Ca2Pd3Sb [P6_3/mmc], (10-10) surface plane, t_film = 14.5 Å by DFT-HSE06 -> density of states within about 0.2 eV of the Fermi level 0.377 states/eV per atom
Ti4CSb2 [I4/mmm], (001) surface plane, t_film = 7.0 Å by DFT-r2SCAN -> density of states within about 0.2 eV of the Fermi level 0.951 states/eV per atom
HfTi2Sb [Cmcm], (001) surface plane, t_film = 7.8 Å by DFT-r2SCAN -> density of states within about 0.2 eV of the Fermi level 1.223 states/eV per atom
SrRuGa, thin film exposing the (101) face, ≈8-Å-thick layer, indices in the ordered crystal's lattice basis by MS-PBEl (remark: doubtful) -> density of states within about 0.2 eV of the Fermi level 0.506 states/eV per atom
Ni2GeSi [P21/m], (001) surface, 5.7 Å film by DFT-PBEsol -> density of states within about 0.2 eV of the Fermi level 0.558 states/eV per atom
PtNiZn3 [C2/c] by HSE12 -> density of states within about 0.2 eV of the Fermi level 0.217 states/eV per atom
Pd6Sn2Si, (10-10) film, about 12 Å thick (on the ordered crystal's own axes), with Pt for the outermost Pd by DFT-HSE06 -> density of states within about 0.2 eV of the Fermi level 0.214 states/eV per atom
CaPd4P2 [P4_2/mnm], (001) surface plane, t_film = 9.2 Å by HISS -> density of states within about 0.2 eV of the Fermi level 0.445 states/eV per atom
TiPdAl [P6_3/mmc], (10-10) surface plane, t_film = 11.5 Å by DFT-HSE06 -> density of states within about 0.2 eV of the Fermi level 0.604 states/eV per atom
PtCuAl [F-43m], (110) surface plane, t_film = 10.2 Å by optB88-vdW -> density of states within about 0.2 eV of the Fermi level 0.357 states/eV per atom
ScCu2Al [Fm-3m], (110) surface, 6.5 Å film by LDA (VWN) -> density of states within about 0.2 eV of the Fermi level 0.612 states/eV per atom
C14 Mg2Lu, (10-10) surface plane, t_film = 10.2 Å by DFT-r2SCAN -> density of states within about 0.2 eV of the Fermi level 0.857 states/eV per atom